DFT results

| crystal | case | functional | remark | result |
|---|---|---|---|---|
| a-In–Ga–Zn–O with cation ratio In:Ga:Zn = 2:1:2 | In atom (bonded to 5 O; 3.67 Å from the defect) at interstitial H (charge +1; as a hydroxyl; nearest metals Zn at 2.5 Å, Zn at 2.5 Å, Ga at 2.5 Å, In at 2.7 Å and In at 3.2 Å) | HSE06 on r²SCAN geometries | such values missed their lab check, which had only other elements; a learned potential made the glass | ¹¹⁵In C_Q 152 MHz |
| non-crystalline In-Ga oxide of metal composition In:Ga = 2:1 | In atom (bonded to 5 O at 2.06 to 2.25 Å), non-defective cell, melt-quench realization 6 | HSE06 on r²SCAN geometries | such values missed their lab check, which had only other elements; a learned potential made the glass | ¹¹⁵In C_Q 185 MHz |
| amorphous In-Ga-Zn oxide (In:Ga:Zn = 10:1:1) | In atom (bonded to 6 O; 3.67 Å from the defect) at interstitial H (charge -1; as a hydroxyl; nearest metals In at 2.6 Å, In at 2.6 Å, In at 2.8 Å, In at 2.9 Å and Zn at 2.9 Å) | HSE06 on r²SCAN geometries | such values missed their lab check, which had only other elements; a learned potential made the glass; metals trap two of the electrons, and in HSE06 such forms are almost never as stable as charge +1; includes a lasting rearrangement of the glass; the sign means little, as η is near 1 | ¹¹⁵In C_Q -122 MHz |
| amorphous In2O3 | In atom (bonded to 6 O; 3.56 Å from the defect) at an O vacancy (charge +2; the missing O was bonded to 3 In; nearest metals In at 2.3 Å, In at 2.3 Å, In at 2.6 Å, In at 3.0 Å and In at 3.5 Å) | LAK on r²SCAN geometries | such values missed their lab check, which had only other elements; a learned potential made the glass; includes a lasting rearrangement of the glass | ¹¹⁵In C_Q 177 MHz |
| amorphous In-Ga-Zn oxide (In:Ga:Zn = 5:1:6) | In atom (bonded to 6 O at 2.11 to 2.34 Å), defect-free, quenched sample 5 | r2SCAN meta-GGA | such values missed their lab check, which had only other elements; a learned potential made the glass | ¹¹⁵In C_Q 188 MHz; asymmetry ηQ of the quadrupole coupling tensor 0.45 |
| non-crystalline In-Ga oxide of metal composition In:Ga = 3:1 | In atom (bonded to 6 O; 2.92 Å from the defect) at interstitial H (charge -1; as H on metal; nearest metals In at 1.8 Å, Ga at 2.1 Å, In at 2.7 Å, In at 2.9 Å and In at 3.3 Å) | r2SCAN meta-GGA | such values missed their lab check, which had only other elements; a learned potential made the glass; usually not the lowest form at this charge; the sign means little, as η is near 1 | ¹¹⁵In C_Q -167 MHz; asymmetry ηQ of the quadrupole coupling tensor 0.94 |
| amorphous In-Ga-Zn oxide (In:Ga:Zn = 3:2:1) | In atom (bonded to 6 O; to 5 O without the defect; 2.72 Å from the defect) at an O vacancy holding two H (charge +2; as one H on metal and a hydroxyl; the missing O was bonded to 2 In and 1 Ga; nearest metals In at 2.0 Å, In at 2.1 Å, Ga at 2.8 Å, Ga at 3.0 Å and Ga at 3.4 Å) | r2SCAN meta-GGA | such values missed their lab check, which had only other elements; a learned potential made the glass; the sign means little, as η is near 1 | ¹¹⁵In C_Q 309 MHz; asymmetry ηQ of the quadrupole coupling tensor 0.95 |
| non-crystalline In-Zn oxide of metal composition In:Zn = 1:1 | In atom (bonded to 6 O at 2.07 to 2.33 Å), non-defective cell, melt-quench realization 5 | HSE06 on r²SCAN geometries | such values missed their lab check, which had only other elements; a learned potential made the glass | ¹¹⁵In C_Q -228 MHz |
| non-crystalline In-Zn oxide of metal composition In:Zn = 2:1 | In atom (bonded to 6 O at 2.12 to 2.52 Å), non-defective cell, melt-quench realization 8 | HSE06 on r²SCAN geometries | such values missed their lab check, which had only other elements; a learned potential made the glass; the sign means little, as η is near 1 | ¹¹⁵In C_Q 114 MHz |
| amorphous In-Ga-Zn oxide (In:Ga:Zn = 2:1:3) | In atom (bonded to 5 O; to 6 O without the defect; 2.54 Å from the defect) at an O vacancy (charge +2; the missing O was bonded to 1 In and 3 Zn; nearest metals Zn at 1.9 Å, Zn at 2.1 Å, In at 2.5 Å, Zn at 2.6 Å and Zn at 3.1 Å) | HSE06 on r²SCAN geometries | such values missed their lab check, which had only other elements; a learned potential made the glass | ¹¹⁵In C_Q -94 MHz |
| non-crystalline In-Zn oxide of metal composition In:Zn = 1:3 | In atom (with a share of the trapped electrons; neighbours O at 2.14, 2.18, 2.26 and 2.41 Å; nearest metal In at 2.93 Å; 2.09 Å from the defect) at an O vacancy (charge 0; the missing O was bonded to 2 In and 1 Zn; nearest metals In at 2.0 Å, In at 2.1 Å, Zn at 2.6 Å, Zn at 2.8 Å and Zn at 3.4 Å) | HSE06 on r²SCAN geometries | such values missed their lab check, which had only other elements; a learned potential made the glass; it may ionize in a larger cell | ¹¹⁵In C_Q 185 MHz; asymmetry ηQ of the quadrupole coupling tensor 0.75 |
| non-crystalline In-Ga oxide of metal composition In:Ga = 1:1 | In atom (bonded to 5 O at 2.09 to 2.21 Å), non-defective cell, melt-quench realization 5 | r2SCAN meta-GGA | such values missed their lab check, which had only other elements; a learned potential made the glass | ¹¹⁵In C_Q 84 MHz; asymmetry ηQ of the quadrupole coupling tensor 0.74 |
| non-crystalline In-Zn oxide of metal composition In:Zn = 5:1 | In atom (bonded to 5 O and 1 H; to 6 O without the defect; 1.90 Å from the defect) at interstitial H (charge -1; as H on metal; nearest metals Zn at 1.7 Å, In at 1.9 Å, In at 2.3 Å, In at 3.1 Å and In at 3.4 Å) | r2SCAN meta-GGA | such values missed their lab check, which had only other elements; a learned potential made the glass; usually not the lowest form at this charge | ¹¹⁵In C_Q 258 MHz; asymmetry ηQ of the quadrupole coupling tensor 0.56 |
| a-In–Ga–Zn–O with cation ratio In:Ga:Zn = 1:4:1 | In atom (bonded to 5 O and 1 H; to 6 O without the defect; 2.17 Å from the defect) at an O vacancy holding two H (charge 0; as two H on metals; the missing O was bonded to 1 In, 1 Ga and 2 Zn; nearest metals Zn at 1.9 Å, Zn at 2.0 Å, In at 2.2 Å, Ga at 2.3 Å and Ga at 3.6 Å) | r2SCAN meta-GGA | such values missed their lab check, which had only other elements; a learned potential made the glass; includes a lasting rearrangement of the glass | ¹¹⁵In C_Q 337 MHz; asymmetry ηQ of the quadrupole coupling tensor 0.31 |
| amorphous In-Ga-Zn oxide (In:Ga:Zn = 3:1:2) | In atom (bonded to 5 O; 3.52 Å from the defect) at an O vacancy with one H 4.4 Å away (charge -1; as H on metal; the missing O was bonded to 3 In; the metals nearest to the vacant site are In at 1.5 Å, In at 2.2 Å, Ga at 2.5 Å, In at 2.7 Å and In at 3.5 Å) | LAK on r²SCAN geometries | such values missed their lab check, which had only other elements; a learned potential made the glass; it may ionize in a larger cell; metals trap two of the electrons, and in HSE06 such forms are almost never as stable as charge +1; includes a lasting rearrangement of the glass | ¹¹⁵In C_Q -169 MHz |
| a-In–Ga–Zn–O with cation ratio In:Ga:Zn = 1:3:2 | In atom (bonded to 5 O and 1 H; to 5 O without the defect; 1.89 Å from the defect) at interstitial H (charge -1; as H on metal; nearest metals In at 1.9 Å, Ga at 1.9 Å, Zn at 2.0 Å, Ga at 3.1 Å and Ga at 3.3 Å) | r2SCAN meta-GGA | such values missed their lab check, which had only other elements; a learned potential made the glass; usually not the lowest form at this charge | ¹¹⁵In C_Q 155 MHz; asymmetry ηQ of the quadrupole coupling tensor 0.82 |